1. non-crystalline In–Ga–Zn oxide with [In]:[Ga]:[Zn] = 2:1:3, In atom (bonded to 6 O; to 5 O without the defect; 3.23 Å from the defect) at interstitial H (charge +1; as a hydroxyl; nearest metals Zn at 2.4 Å, Zn at 2.4 Å, In at 2.7 Å, In at 2.8 Å and In at 2.8 Å): HSE06 on r2SCAN geometries (remark: such values missed their lab check, which had only other elements; a learned potential made the glass) quadrupole coupling C_Q of ¹¹⁵In 266 MHz